DFT results

## N on O's site near the interface of amorphous Al2O3 on ZnO(11-20), ZnO side of interface 1, d = 2.3 Å
HISS results
remark: one site in one model; shallow levels aren't counted; a more oxidized form may be more stable
equilibrium trap charge state with the Fermi level at Ev of ZnO: 3 e
stable defect charge state at EF = EC of ZnO: -1 e